reaction Ru(dmpd)2* → Ru(CH3C(CH)CHC(CH2)CH3)(dmpd)* + H* on Ru(10-15) precovered with 1.2 dmpd per nm², 1.69 nm² cell, dmpd: 2,4-dimethylpentadienyl | rev-vdW-DF2 | C-H distance in the transition state (breaking bond) 1.48 Å | magnitude of the transition state's imaginary frequency (rigid slab) 547 cm-1 | net Bader charge on the adsorbate in the transition state -1.04 e | zero-point correction to the forward barrier -0.08 eV
reaction Ir(C2H4)2(Cp)* + O* → Ir(cyclo[CCHCHCHCH])(C2H4)2* + OH* on Ir(100) | rev-vdW-DF2 (remark: DFT didn't follow the whole path) | C-H distance in the transition state (breaking bond) 1.34 Å | H-O distance in the transition state (forming bond) 1.36 Å | magnitude of the transition state's imaginary frequency (rigid slab) 1261 cm-1 | net Bader charge on the adsorbate in the transition state -0.63 e | zero-point correction to the forward barrier -0.15 eV
surface reaction Rh(CH₂CHCH₂)(CO)₂_ads → Rh(CH₂CHCH)(CO)₂_ads + H_ads on Rh(211) with 7.5 × 10¹⁴ cm⁻² of preadsorbed NH, 1.07 nm² of surface per periodic cell | rev-vdW-DF2 (remark: the layer rearranges into a higher form than its reference, and a lower one may exist) | C-H distance in the transition state (breaking bond) 1.67 Å | magnitude of the transition state's imaginary frequency (rigid slab) 575 cm-1 | net Bader charge on the adsorbate in the transition state -0.57 e | zero-point correction to the forward barrier -0.12 eV